At the HSE level, the Cu_i-Sn_Hf complex in monoclinic HfO2 (charge 0, spin 1/2, about C1 symmetry, nucleus: O with 2 Hf at 2.02 to 2.12 Å and 1 Sn at 2.17 Å, 2.17 Å from the atom with the most spin) (remark: this charge is never the stable one) shows an isotropic hyperfine parameter a for ¹⁷O of -93.1 MHz, a ¹⁷O anisotropic HFCC A_aniso (A∥ = A_iso + 2A_aniso) of -13.2 MHz, a CQ(¹⁷O) of -1.97 MHz, an electric field gradient asymmetry parameter of 0.47, a spin-up minus spin-down electron count in the atom's Voronoi cell of 0.085 electrons and a local s-channel spin population (PAW-sphere projection) of 0.011 electrons.